First-principles data

crystal	symmetry	system	functional	remark	result
Mo	Im-3m	interstitial Br, another low site, Br next to 8 Mo, 1.76 Å from the nearest ideal Mo site	DFT-r2SCAN	-	minimum Br-Mo distance 2.28 Å
In-Ga-O in the amorphous phase (In:Ga at. ratio 3:1)	-	O atom (neighbours In at 2.04 Å (which has 4 O), In at 2.07 Å (5 O), In at 2.07 Å (5 O); 2.55 Å from the defect) at an O vacancy holding one H (charge +1; as H on metal; the missing O was bonded to 2 In and 1 Ga; nearest metals Ga at 1.8 Å, In at 2.6 Å, In at 2.6 Å, Ga at 2.9 Å and In at 3.6 Å)	HSE06 ΔSCF on r2SCAN geometries	not checked against measurements; a learned potential made the glass; without the cell's charged background, about 0.2 eV higher per unit of positive charge	O 1s core-level binding energy shift relative to the O average in the defect-free film 0.14 eV
gas-phase reaction PEt3 + HF → PEt2F + C2H6	-	-	PBE0-D3(BJ)	not checked against measurements; the barrier from the reactants' complex may be much higher	apparent enthalpy barrier of the single step at 298 K, relative to infinitely separated reactants 238.2 kJ mol⁻¹; ΔS$_{act}$ at 298 K, 1 bar (one step, reactants at infinite separation) -136 J/(mol K)
a-HfO$_2$ with 6.7 F/nm²	-	ligand transfer F* + SiHCl(CH3)2 → Cl* + SiHF(CH3)2, which hands Cl to a top Hf atom (originally bonded to 5 F and 1 O), simulation cell with a 1.19 nm² cross-section parallel to the surface	r2SCAN+rVV10	not checked against measurements; one patch of a glass that a learned potential made; the surface is metastable, as it has a lower form	reactant adsorption energy before reaction (negative means binding) -1.02 eV; energy of the separated products relative to the separated reactants -0.15 eV; ΔE$_{rxn}$ (separated reactants → adsorbed products, before desorption) -0.75 eV; desorption energy (E$_{des}$) of the gas-phase product 0.61 eV
amorphous-phase InGaZnO$_4$	-	In atom (neighbours O at 2.03, 2.12 and 2.21 Å; nearest metal Ga at 3.00 Å; 3.94 Å from the defect) with the most spin in its sphere at an O vacancy holding one H (charge 0; as H on metal; the missing O was bonded to 3 In and 1 Zn; nearest metals In at 2.1 Å, Zn at 2.3 Å, In at 2.5 Å, In at 2.8 Å and Ga at 3.0 Å)	DFT-r2SCAN	a learned potential made the glass; this form is never the stable one in HSE06	l = 0 component of the spin population in the atom's PAW augmentation sphere 0.201 electrons; p-electron spin moment of the atom within its PAW sphere 0.092 electrons; d-projected spin population within the atomic PAW sphere -0.003 electrons
gas-phase reaction Hf(CH3O)3Cp + Si(OH)(CH3)(OSiH3)2 → Hf(OSi(CH3)(OSiH3)2)(CH3O)3 + CpH	-	second reactant: a molecular model of a silanol beside a methyl; surface modeled: a low-k organosilicate	transition-state theory with Eckart tunneling on ωB97M-V//ωB97X-D3(BJ)	not checked against measurements; another of the model's groups binds in the highest saddle, which may lie too low	decadic logarithm of the reaction rate constant in cm³ per molecule per second at 100 °C in the high-pressure limit -21.7; decadic logarithm of the reaction rate constant in cm³ per molecule per second at 200 °C in the high-pressure limit -21.1; decadic logarithm of the reaction rate constant in cm³ per molecule per second at 300 °C in the high-pressure limit -20.6; decadic logarithm of the reaction rate constant in cm³ per molecule per second at 400 °C in the high-pressure limit -20.2
monoclinic Ga$_2$O$_3$	-	complex of a lithium-on-gallium substitution and a nitrogen-on-oxygen substitution, charge-state-specific ground-state geometry	DFT-HSE06	its two charges lie on unlike sites or axes; not checked against measurements	ε(2+/+) − E$_v$ 2.04 eV; shift per unit pressure of the (+2/+1) defect level measured from the valence band edge, E$_T$ − E$_V$ 12 meV/GPa; pressure coefficient of the energy separation from the (+2/+1) level up to the CBM 34 meV/GPa
a-SiO$_2$ with a surface OH coverage of 4.1 per nm²	-	reaction Mo(CO)6 → Mo(CO)5* + CO at a full inhibitor layer of 1,3-dimethylimidazol-2-ylidene (bound by IMe + H* → C5H9N2*; 0.7 per nm²), cell footprint 1.45 nm²	optB88-vdW//r2SCAN+rVV10	not checked against measurements; an unconfirmed saddle; one patch of a glass that a learned potential made; the slab has a lower form	TS energy relative to separated reactants 0.31 eV; activation barrier from the adsorbed state 1.05 eV; ΔE$_{TS}$ = E$_{TS}$(with inhibitor) − E$_{TS}$(without inhibitor), best site on each surface 0.17 eV
gas-phase electron-impact dissociative ionization GeF$_2$Cl$_2$ + e⁻ → F⁺ + GeFCl$_2$ + 2e⁻	-	-	PBE0-D3(BJ)//ωB97X-D3(BJ)	not checked against measurements	0 K thermochemical threshold energy 22.41 eV
AlN(0001) with 3/4 ML NH$_2$ and 1/4 ML NH$_3$ on the top-layer Al atoms	-	reaction N-H* + butanal → N-(butanal·H)*, at a gas pressure of 10 Pa, in a 1.00 nm² simulation cell	transition-state theory on r2SCAN+rVV10	this method missed its lab check on sticking probabilities; a lower, reacted state exists; the polar slab has an unscreened field; the product can fall back, so it assumes a further step that takes 1 s	log10 of the net rate per site in s⁻¹ at 150 °C, for this reaction in the absence of competing ones -15.9; log10 of the net rate per site in s⁻¹ at 250 °C, for this reaction in the absence of competing ones -15.7; log10 of the net rate per site in s⁻¹ at 350 °C, for this reaction in the absence of competing ones -15.6; log10 of the net rate per site in s⁻¹ at 450 °C, for this reaction in the absence of competing ones -15.6
the gas-phase ligand exchange Pt(CH3)2(CO)2 + SiH2Cl2 → Pt(CH3)Cl(CO)2 + SiH2ClCH3	-	-	transition-state theory with Eckart tunneling on r2SCAN-D4//ωB97X-D3(BJ)	not checked against measurements; part of the path wasn't followed, so the barrier may be higher	decadic logarithm of the reaction rate constant in cm³ per molecule per second at 100 °C in the high-pressure limit -40.2; decadic logarithm of the reaction rate constant in cm³ per molecule per second at 200 °C in the high-pressure limit -35.1; decadic logarithm of the reaction rate constant in cm³ per molecule per second at 300 °C in the high-pressure limit -31.7; decadic logarithm of the reaction rate constant in cm³ per molecule per second at 400 °C in the high-pressure limit -29.3
an isolated pair of neutral Zn and Cd atoms	-	lowest electronic state found, relative to the separate atoms	scalar-relativistic ωB97M-V	not checked against measurements	E$_{int}$ at R = 0.8 Å 406.8 eV; E$_{int}$ at R = 0.9 Å 258.2 eV; E$_{int}$ at R = 1 Å 166.4 eV; E$_{int}$ at R = 1.1 Å 106.8 eV; E$_{int}$ at R = 1.2 Å 68.35 eV; E$_{int}$ at R = 1.3 Å 44.32 eV
an isolated pair of neutral P and Br atoms	-	lowest electronic state found, relative to the separate atoms	scalar-relativistic r2SCAN	not checked against measurements	E$_{int}$ at R = 1.8 Å -1.096 eV; E$_{int}$ at R = 2 Å -2.791 eV
Si0.5Ge0.5(100)-(2×1), with one H on each dimer atom	-	reaction Si-H* + ZrCl4 → Si-ZrCl3* + HCl (ligand exchange on a hydrogen-ended surface), 1.22 nm² cell	transition-state theory on r2SCAN+rVV10	not checked against measurements; one random arrangement of the alloy; the products lie above the transition state	log k (base 10, s⁻¹) referenced to the adsorbed state, T = 300 °C -0.7; log k (base 10, s⁻¹) referenced to the adsorbed state, T = 400 °C 1.4
P substituting for Co at the coincidence interface of Si-terminated CoSi2(111) with Ru(0001)	-	0.86 nm² of interface per solute atom, supercell with 7:13 surface cells, rotation angle 5.2°, in-plane strains in Ru of 2% and 2%	DFT-r2SCAN	this method missed its lab check; an idealized interface, with no sites tried inside the Ru; the conductor would break within itself first	change in ideal work of separation per segregant atom, Rice-Wang thermodynamic model, segregant on the CoSi$_2$ fracture surface (negative if embrittling) -1.10 eV; segregation-induced change in W$_{sep}$ per unit area (solute staying on the CoSi$_2$ fracture surface) -0.21 J m⁻²
a-TiO$_2$ with a surface OH coverage of 4.1 per nm²	-	MoO2Cl2 adsorbed on a full inhibitor layer of ethanol (bound by EtOH + OH* → C2H5O* + H2O; 4.1 per nm²), less one molecule per cell,, cell footprint 1.46 nm²	r2SCAN+rVV10	one patch of a glass that a learned potential made	d(O_ads–Ti_surf), shortest 2.18 Å; shortest distance from the molecule's Mo to an inhibitor's O 2.01 Å; z(Mo, precursor) − z(top heavy atom, undisturbed layer) -0.6 Å; net Bader charge on the adsorbed molecule -0.24 e
NH$_2$ adsorbed on Ru(0001)-(2×2)-O with 0.25 ML O in hcp hollows	-	associative (non-dissociative) adsorption at 0.99 nm⁻²	r2SCAN+rVV10	-	Q$_{Bader}$(adsorbate), net -0.30 e; work function change upon adsorption -0.42 eV; adsorbate spin magnetic moment from Hirshfeld partitioning (absolute value) 0.00 μB
CoSi$_2$	Fm-3m	randomly distributed H interstitials, 5.8 defects per 100 lattice sites	LDA on PBEsol geometries	-	density of states at the Fermi level 0.27 states/(eV atom)
interstitial molecular N$_2$ in amorphous In-Ga-Zn-O with In:Ga:Zn of 2:1:1	-	relative to N$_2$ in the gas phase, Fermi level at the CBM, averaged over positions next to voids	HSE06 (relaxed in HSE06)	a learned potential made the glass; not checked against measurements; without dispersion	energy of formation for charge state 0 1.29 eV
(0001) face of 4H-SiC with each surface silicon capped by a single OH group	-	band of the antisymmetric C-H stretch of CH3 bonded to Si (6 modes per cell) at the reacting site after the step O-H* + SiMe3(NMe2) → O-SiMe3* + HNMe2, cell covering 1.0 square nanometres	DFT-PBEsol	not checked against measurements; an idealized termination; the product may have lower forms	IR intensity per cell with the field normal to the surface 4.4 km/mol
gaseous [GaMe2(NMe2)]2	-	-	PBE0-D3(BJ)	-	Ga-C bond distance, center to ligand 1.969 Å; Ga-N bond distance, center to ligand 2.032 Å; IAO atomic charge at the Ga center 0.85 e; Bader charge of the central Ga atom 1.46 e; M–M distance, where M is the central atom 2.899 Å
CH$_3$CH(CH$_2$)CH$_3$ transfer from Al(CH$_3$CH(CH$_2$)CH$_3$)3I* to the Al/Sc-terminated Al$_3$Sc(111) surface to give Al(CH$_3$CH(CH$_2$)CH$_3$)2I* and CH$_3$CH(CH$_2$)CH$_3$*	-	-	rev-vdW-DF2	this method puts whole depositions too far uphill; an adsorbate has partly split	reaction energy at infinite separation of the adsorbed species -0.63 eV
gaseous Ru(OH)2	-	name: dihydroxoruthenium	B2GP-PLYP-D3(BJ)//ωB97X-D3(BJ)	not checked against measurements	IE_v 9.11 eV; vertical electron affinity EA_v 1.42 eV; electron affinity E(optimized neutral) − E(optimized anion) 1.58 eV; negative-ion vertical detachment energy 1.70 eV
w-Al$_{0.83}$Sc$_{0.17}$N:Lu with Lu at 2.08% of cation sites	-	fully relaxed, single Al$_{39}$Sc$_8$LuN$_{48}$ SQS	r2SCAN+rVV10	-	mean in-plane Born effective charge of Al (plane normal to c) 2.59 e; average Born effective charge of Al, ∥ c 2.73 e; mean in-plane Born effective charge of Lu (plane normal to c) 2.82 e; average Born effective charge of Lu, ∥ c 2.93 e; mean in-plane Born effective charge of Sc (plane normal to c) 2.97 e; average Born effective charge of Sc, ∥ c 3.20 e
single Ru adatom on bare wurtzite ZnO(10-10)	-	-	r2SCAN+rVV10	functionals disagree on its spin	shortest distance to an O atom at the transition state of the lowest-barrier hop 2.09 Å; saddle-point height over the outermost atom of the clean surface, lowest-energy hopping path 1.53 Å; net atomic charge from Bader analysis at the saddle of the easiest hop 0.35 e; absolute Hirshfeld spin moment of the adatom at the saddle point of the easiest hop 3.51 μB
gas-phase reaction CH3C(O)OH + Si(NH2)4 → NH3 + Si(NH2)3(OC(O)(CH3))	-	second reactant: a molecular model of an amino group; surface modeled: silicon nitride	CCSD(T)//ωB97X-D3(BJ)	not checked against measurements	Δ$_r$H(298 K) -46.0 kJ mol⁻¹
interstitial H near the interface of Al2O3 on As-terminated In0.5Ga0.5As(001)	-	1.3 Å inside In$_{0.5}$Ga$_{0.5}$As from interface 2 between its bottom As-terminated (001) surface and Al$_2$O$_3$, bound to 1 As in the +1 charge state and 1 As in the -1 state	DFT-HSE06	one site in one model; one charge is only metastable; not converged with the cell's size; this method missed its lab check	defect transition level (+1/-1) above E$_V$ of In$_{0.5}$Ga$_{0.5}$As 0.68 eV; thermodynamic transition level (+1/-1), energy below the conduction band edge of In$_{0.5}$Ga$_{0.5}$As -0.16 eV; thermodynamic transition level ε(+1/-1) relative to the valence band maximum of amorphous Al$_2$O$_3$ 4.26 eV; CTL (+1/-1) depth below the a-Al$_2$O$_3$ CBM 1.17 eV
amorphous mixed oxide of indium, gallium and zinc in the atomic proportions 1:1:2	-	O atom (neighbours Ga at 1.84 Å (which has 5 O), Zn at 1.98 Å (4 O), In at 2.11 Å (5 O), In at 2.35 Å (6 O)), undefected host, quenched structure no. 3, broadening width 1 eV, energies corrected to reproduce the experimental peak in ZnO	r2SCAN with a full core hole	such values missed their lab check; a learned potential made the glass	O K-edge XANES onset energy at σ = 0.25 Mb 532.33 eV; intensity-weighted mean energy of the O K-edge absorption (528–548 eV) 538.79 eV; energy of the 1st of 2 peaks in the oxygen K-edge X-ray absorption spectrum 535.6 eV; hν at the 2nd of 2 O K-edge absorption maxima 541.9 eV
the aqueous cleavage of the Si-N bond of SiF3-N(SiH3)2 (a cluster model of silicon nitride) by water (helped by NH4⁺)	-	3 further explicit waters, etchant at 1 mol/L, associative path	PBE0-D3(BJ)/SMD//B3LYP-D4	this method missed its lab check; the change with temperature is unreliable; ωB97M-V's Si-N barriers are far below those from measured etch rates	log10 of the Eyring rate constant per bond (s⁻¹) at 80 °C and 1 M etchant 4.7
the reactant complex of the gas-phase reaction HfCpCl3 + B(OH)(OSiH3)2 → Hf(OB(OSiH3)2)Cl3 + CpH	-	singlet; second reactant: a molecular model of boron's hydroxyl; surface modeled: silica	ωB97X-D3(BJ)	-	interatomic distance R(Hf-C) for the bond cleaved during the reaction 2.46 Å; Mayer bond order for the hafnium–carbon bond that undergoes cleavage in the reaction 1.91; interatomic distance R(H-O) for the bond cleaved during the reaction 0.97 Å; Mayer bond order for the hydrogen–oxygen bond that undergoes cleavage in the reaction 0.86; d(Hf–O) for the bond formed by the reaction 2.37 Å; Mayer bond index of the Hf-O bond that the reaction creates 0.31
dissociative ionization of gas-phase SnHBr$_3$ by electron impact to give SnHBr$_2$⁺ + Br + 2e⁻	-	-	B2GP-PLYP-D3(BJ)//ωB97X-D3(BJ)	not checked against measurements	0 K thermochemical threshold energy 11.07 eV
amorphous mixed oxide of indium, gallium and zinc in the atomic proportions 5:1:3	-	In atom (bonded to 6 O; to 5 O without the defect; 2.45 Å from the defect) at interstitial H (charge -1; as a hydroxyl; nearest metals Ga at 2.4 Å, In at 2.4 Å, In at 2.7 Å, Ga at 2.9 Å and In at 2.9 Å)	HSE06 on r2SCAN geometries	such values missed their lab check, which had only other elements; a learned potential made the glass; the structure isn't a minimum in HSE06; metals trap two of the electrons, and in HSE06 such forms are almost never as stable as charge +1; includes a lasting rearrangement of the glass	¹¹⁵In NQCC (C_Q) -134 MHz